DFT results

transition-state theory on HSE06-D3(BJ)//r²SCAN+rVV10 run on amorphous HfO2 with 6.7 OH per nm², reaction [C6H5O3P]H* + HfCl4 → [C6H5O3P]HfCl3* + HCl at a full inhibitor layer of phenylphosphonic acid (bound by PhPO3H2 + OH* → PC6H5O3* + H* + H2O; 3.3 per nm²), less one molecule per cell,, 1.19 nm² cell, gas at 10 Pa (remark: not checked against measurements; one patch of a glass that a learned potential made; with estimated vibrations) finished: Arrhenius parameter Ea for the rate constant from the adsorbed state at 250 °C = 0.62 eV, common logarithm of the forward reaction rate coefficient (per second, from the adsorbed state) at 250 °C = 7.1, log10 of the rate constant of the reverse reaction in s⁻¹ at 250 °C = 10.0, log10 γ (γ = reaction probability per collision) at 250 °C = 0.0
transition-state theory on r²SCAN+rVV10 run on wz-CoO(0001) with 5.7 bridging OH nm⁻², as a model of the native oxide on cobalt, reaction O-H* + Hf(NMe2)4 → O-Hf(NMe2)3* + HNMe2 (Hf(NMe2)4 = tetrakis(dimethylamido)hafnium) at a full inhibitor layer of 3-hexyne (bound by hexyne + H* → C6H11*; 2.8 per nm²), less one molecule per cell,, 1.40 nm² supercell, gas pressure 10 Pa (remark: not checked against measurements; from a constrained structure, not a true saddle; the top may be a constrained point on the way into the layer; with estimated vibrations) finished: Arrhenius parameter Ea for the rate constant from the adsorbed state at 250 °C = 0.55 eV, log10 of the pre-exponential factor for the reaction from the adsorbed state in s⁻¹ at 250 °C = 12.1, common logarithm of the forward reaction rate coefficient (per second, from the adsorbed state) at 250 °C = 6.8, log10 of the rate constant of the reverse reaction in s⁻¹ at 250 °C = 2.1, log10 γ (γ = reaction probability per collision) at 250 °C = -4.3
transition-state theory on rev-vdW-DF2//r²SCAN+rVV10 run on clean (110) surface of tungsten, reaction HfCp(OMe)3 → C8H13HfO3* + H* (by C-H scission; HfCp(OMe)3 = (cyclopentadienyl)trimethoxohafnium) at a full inhibitor layer of butanethiol (bound by BuSH → C4H9S* + ½ H2; 6.1 per nm²), less one molecule per cell,, 1.48 nm² supercell, gas pressure 10 Pa (remark: not checked against measurements; an unconfirmed saddle; the inhibitors move aside, over an unknown barrier; the reference layer relaxed to a lower form; with estimated vibrations) finished: Arrhenius parameter Ea for the rate constant from the adsorbed state at 250 °C = 1.99 eV, common logarithm of the forward reaction rate coefficient (per second, from the adsorbed state) at 250 °C = -12.1, log10 of the rate constant of the reverse reaction in s⁻¹ at 250 °C = 5.5, log10 γ (γ = reaction probability per collision) at 250 °C = -25.4
transition-state theory on rev-vdW-DF2//r²SCAN+rVV10 run on amorphous-like RuO2 layer on Ru(0001) with 3.8 surface OH per nm² (modelling Ru's native oxide), reaction O-H* + Ru(EtCp)2 → O-Ru(EtCp)* + EtCpH (Ru(EtCp)2 = bis(ethylcyclopentadienyl)ruthenium) at a full inhibitor layer of bis(dimethylamino)dimethylsilane (bound by SiMe2(NMe2)2 + H* → SiC4H12N* + C2H7N; 1.9 per nm²), less one molecule per cell,, 1.57 nm² supercell, gas pressure 10 Pa (remark: not checked against measurements; its electronic state is in doubt; one patch of a glass that a learned potential made; with estimated vibrations) finished: Arrhenius parameter Ea for the rate constant from the adsorbed state at 250 °C = 1.59 eV, common logarithm of the forward reaction rate coefficient (per second, from the adsorbed state) at 250 °C = -2.7, log10 of the rate constant of the reverse reaction in s⁻¹ at 250 °C = 10.0, log10 γ (γ = reaction probability per collision) at 250 °C = -14.0
transition-state theory on optB88-vdW//r²SCAN+rVV10 run on clean (111) surface of copper, reaction Ta(NMe2)5 → Ta(NMe2)4* + NMe2* (Ta(NMe2)5 = pentakis(dimethylamido)tantalum) at a full inhibitor layer of aniline (bound by aniline → C6H6N* + ½ H2; 5.4 per nm²), 1.48 nm² supercell, gas pressure 10 Pa (remark: not checked against measurements; a higher saddle may lie on the way; a surface atom is drawn up, over an unknown barrier; an unconfirmed saddle; with estimated vibrations) finished: Arrhenius parameter Ea for the rate constant from the adsorbed state at 250 °C = 2.32 eV, common logarithm of the forward reaction rate coefficient (per second, from the adsorbed state) at 250 °C = -8.2, log10(forward TOF / s⁻¹) at 250 °C, without the back reaction = -16.6
transition-state theory on rev-vdW-DF2//r²SCAN+rVV10 run on clean (100)-oriented TiN surface, reaction Ru(tmm)(CO)3 → Ru(tmm)(CO)2* + CO* (Ru(tmm)(CO)3 = tricarbonyl(trimethylenemethane)ruthenium) at a full inhibitor layer of 1,3-dimethylimidazol-2-ylidene (bound by IMe → C5H7N2* + ½ H2; 3.4 per nm²), 1.78 nm² supercell, gas pressure 10 Pa (remark: not checked against measurements; an unconfirmed saddle; its electronic state is in doubt; with estimated vibrations) finished: Arrhenius parameter Ea for the rate constant from the adsorbed state at 250 °C = 1.19 eV, common logarithm of the forward reaction rate coefficient (per second, from the adsorbed state) at 250 °C = -0.2, log10(forward TOF / s⁻¹) at 250 °C, without the back reaction = -8.9
transition-state theory on optB88-vdW//r²SCAN+rVV10 run on bare Rh(111), reaction Ru(EtCp)2 → Ru(EtCp)* + EtCp* (Ru(EtCp)2 = bis(ethylcyclopentadienyl)ruthenium) at a full inhibitor layer of butanethiol (bound by BuSH → C4H9S* + ½ H2; 7.0 per nm²), 0.99 nm² cell, gas at 10 Pa (remark: not checked against measurements; a surface atom is drawn up, over an unknown barrier; from a constrained structure, not a true saddle; its electronic state is in doubt; r2SCAN+rVV10's magnetism here may be an artefact; the top may be a constrained point on the way into the layer; with estimated vibrations) finished: Arrhenius parameter Ea for the rate constant from the adsorbed state at 250 °C = 4.74 eV, common logarithm of the forward reaction rate coefficient (per second, from the adsorbed state) at 250 °C = -32.7, log10 γ (γ = reaction probability per collision) at 250 °C = -44.0
transition-state theory on optB88-vdW//r²SCAN+rVV10 run on bare Co(0001), reaction MoO2Cl2 → MoOCl2* + O* at a full inhibitor layer of butylphosphonic acid (bound by BuPO3H2 → PC4H10O3* + ½ H2; 5.4 per nm²), 1.47 nm² cell, gas at 10 Pa (remark: not checked against measurements; a higher saddle may lie on the way; an unconfirmed saddle; the inhibitors move aside, over an unknown barrier; the top may be a constrained point on the way into the layer; with estimated vibrations) finished: Arrhenius parameter Ea for the rate constant from the adsorbed state at 400 °C = 4.48 eV, common logarithm of the forward reaction rate coefficient (per second, from the adsorbed state) at 400 °C = -21.1, log10 of the rate constant of the reverse reaction in s⁻¹ at 400 °C = -3.8, log10(forward TOF / s⁻¹) at 400 °C, without the back reaction = -30.7
transition-state theory on optB88-vdW//r²SCAN+rVV10 run on Si(100)-(2×1), with one H on each dimer atom, carrying the product of MoOF4 → MoOF4* (with new covalent bonds, with further changes of bonds), reaction MoF4(μ-O)* + H2 → MoHF3(μ-O)* + HF, 1.18 nm² supercell, gas pressure 10 Pa (remark: not checked against measurements; a higher saddle may lie on the way; other bonds change too; the precursor's own reaction is doubtful; the saddle may be that of another motion) finished: Arrhenius parameter Ea for the rate constant from the adsorbed state at 250 °C = 0.80 eV, common logarithm of the forward reaction rate coefficient (per second, from the adsorbed state) at 250 °C = 6.0, log10 of the rate constant of the reverse reaction in s⁻¹ at 250 °C = 12.7, log10 γ (γ = reaction probability per collision) at 250 °C = -8.2
transition-state theory on rev-vdW-DF2//r²SCAN+rVV10 run on amorphous MoO3, OH coverage 4.1 nm⁻² (native MoOx model), reaction [C4H9O3P]H* + Ru(EtCp)2 → [C4H9O3P]Ru(EtCp)* + EtCpH (Ru(EtCp)2 = bis(ethylcyclopentadienyl)ruthenium) at a full inhibitor layer of butylphosphonic acid (bound by BuPO3H2 + OH* → PC4H10O3* + H2O; 3.4 per nm²), 1.46 nm² supercell, gas pressure 10 Pa (remark: not checked against measurements; its electronic state is in doubt; may be too low, as electrons probably enter the slab's coarsely sampled conduction band; one patch of a glass that a learned potential made; with estimated vibrations) finished: Arrhenius parameter Ea for the rate constant from the adsorbed state at 250 °C = 2.26 eV, common logarithm of the forward reaction rate coefficient (per second, from the adsorbed state) at 250 °C = -7.9, log10(forward TOF / s⁻¹) at 250 °C, without the back reaction = -17.3
transition-state theory on optB88-vdW//r²SCAN+rVV10 run on clean (0001) surface of ruthenium, reaction Ru(tmm)(CO)3 → Ru(tmm)(CO)2* + CO* (Ru(tmm)(CO)3 = tricarbonyl(trimethylenemethane)ruthenium) at a full inhibitor layer of (dimethylamino)dimethyl(octyl)silane (bound by SiMe2(nOct)(NMe2) → SiC12H28N* + ½ H2; 1.9 per nm²), 1.57 nm² supercell, gas pressure 10 Pa (remark: not checked against measurements; from a constrained structure, not a true saddle; the rate leaves out the wait in a deeper state, so may be far too fast; the top may be a constrained point on the way into the layer; with estimated vibrations) finished: Arrhenius parameter Ea for the rate constant from the adsorbed state at 250 °C = 0.49 eV, common logarithm of the forward reaction rate coefficient (per second, from the adsorbed state) at 250 °C = 7.3, log10 of the rate constant of the reverse reaction in s⁻¹ at 250 °C = -4.9, log10 γ (γ = reaction probability per collision) at 250 °C = -0.3
transition-state theory on optB88-vdW//r²SCAN+rVV10 run on H-covered Si0.5Ge0.5(100)-(2×1) in which both atoms of every dimer carry one H each, reaction Ge-H* + GeCl4 → Ge-Cl* + GeHCl3, 1.22 nm² supercell, gas pressure 10 Pa (remark: r2SCAN+rVV10 missed its lab check on sticking probabilities; a lower path may exist; one random arrangement of the alloy) finished: Arrhenius parameter Ea for the rate constant from the adsorbed state at 250 °C = 0.94 eV, common logarithm of the forward reaction rate coefficient (per second, from the adsorbed state) at 250 °C = 3.4, log10 of the rate constant of the reverse reaction in s⁻¹ at 250 °C = 0.5, log10 γ (γ = reaction probability per collision) at 250 °C = -9.0
transition-state theory on optB88-vdW//r²SCAN+rVV10 run on amorphous SiO2 surface bearing 4.1 OH groups per nm², reaction O-H* + Cu(hfac)2 → O-Cu(hfac)* + Hhfac (Cu(hfac)2 = bis(hexafluoroacetylacetonato)copper), 2.90 nm² supercell, gas pressure 10 Pa (remark: r2SCAN+rVV10 missed its lab check on sticking probabilities; one patch of a glass that a learned potential made; the slab has a lower form) finished: Arrhenius parameter Ea for the rate constant from the adsorbed state at 250 °C = 0.87 eV, common logarithm of the forward reaction rate coefficient (per second, from the adsorbed state) at 250 °C = 3.5, log10 γ (γ = reaction probability per collision) at 250 °C = -1.2
transition-state theory on r²SCAN+rVV10 run on clean distorted cubic-phase TaN(100), reaction Hf(NEtMe)4 → C12H31HfN4* + H* (by C-H scission, on the surface's metal atoms; Hf(NEtMe)4 = tetrakis(ethylmethylamido)hafnium), 1.54 nm² supercell, gas pressure 10 Pa (remark: this method missed its lab check on sticking probabilities; a structure isn't fully relaxed; the ideal slab's distortion is peculiar to this cell; with estimated vibrations) finished: Arrhenius parameter Ea for the rate constant from the adsorbed state at 250 °C = 0.97 eV, log10 of the pre-exponential factor for the reaction from the adsorbed state in s⁻¹ at 250 °C = 13.0, common logarithm of the forward reaction rate coefficient (per second, from the adsorbed state) at 250 °C = 3.7, log10 of the rate constant of the reverse reaction in s⁻¹ at 250 °C = -6.6, log10 γ (γ = reaction probability per collision) at 250 °C = 0.0
transition-state theory on r²SCAN+rVV10 run on a-Al2O3 with 7.2 F/nm², reaction [C6H6N]H* + Hf(NMe2)4 → [C6H6N]Hf(NMe2)3* + HNMe2 (Hf(NMe2)4 = tetrakis(dimethylamido)hafnium) at a full inhibitor layer of aniline (bound by aniline → aniline*; 0.9 per nm²), 1.11 nm² supercell, gas pressure 10 Pa (remark: not checked against measurements; an unconfirmed saddle; one patch of a glass that a learned potential made; the slab has a lower form; with estimated vibrations) finished: Arrhenius parameter Ea for the rate constant from the adsorbed state at 250 °C = 0.63 eV, log10 of the pre-exponential factor for the reaction from the adsorbed state in s⁻¹ at 250 °C = 13.1, common logarithm of the forward reaction rate coefficient (per second, from the adsorbed state) at 250 °C = 7.0, log10 of the rate constant of the reverse reaction in s⁻¹ at 250 °C = 7.2, log10 γ (γ = reaction probability per collision) at 250 °C = -0.1
transition-state theory on rev-vdW-DF2//r²SCAN+rVV10 run on amorphous Si3N4, surface groups: 4.3 NH2/nm² + 4.3 NH/nm², reaction [C8H17O3P]H* + HfCp(NMe2)3 → [C8H17O3P]Hf(C5H5)(NMe2)2* + HNMe2 (HfCp(NMe2)3 = (cyclopentadienyl)tris(dimethylamido)hafnium) at a full inhibitor layer of octylphosphonic acid (bound by OctPO3H2 + NH2* → PC8H18O3* + NH3; 4.3 per nm²), 1.16 nm² supercell, gas pressure 10 Pa (remark: not checked against measurements; from a constrained structure, not a true saddle; its edge-sharing tetrahedra may be unusually reactive; one patch of a glass that a learned potential made; the slab has a lower form; with estimated vibrations) finished: Arrhenius parameter Ea for the rate constant from the adsorbed state at 250 °C = 5.95 eV, common logarithm of the forward reaction rate coefficient (per second, from the adsorbed state) at 250 °C = -46.3, log10 γ (γ = reaction probability per collision) at 250 °C = -61.2